Calculated properties

formula	symmetry	system	functional	remark	result
RbLiZnO$_2$	No. 12	-	LDA	doubtful: it includes the strain energy of another functional's geometry	formation energy -1.76 eV/atom
CaRhNiSn2	I-4m2	-	HSE06	without LO-TO splitting	highest zone-center phonon 236 cm-1
TiIn$_3$	No. 139	-	MACE-MPA-0 (machine-learned potential)	-	bulk modulus 75 GPa
ScPd$_2$Ga	No. 123	-	HSE12	-	density of states within about 0.2 eV of the Fermi level 0.338 states/eV per atom; mean Fermi velocity 7.383 10⁵ m/s
Ag$_2$HgSiSe$_3$Te	No. 8	biaxial ε$_∥$ = +1.5%, (001) plane	vdW-DF3-opt2	-	calculated band gap 0.00 eV
Ga$_5$AlSb$_6$	No. 25	-	r²SCAN	-	volume 28.9 Å³/atom
Sr4ZnMg	P4/mmm	-	PBEsol	-	density of states within about 0.2 eV of the Fermi level 0.872 states/eV per atom; shear modulus (Hill average) 12.42 GPa; Young's modulus (Hill average) 30.39 GPa; elastic constant C11 35.27 GPa; elastic constant C12 7.84 GPa; elastic constant C13 12.93 GPa
VMoGe4	C2/m	-	BEEF-vdW	-	formation energy -0.09 eV/atom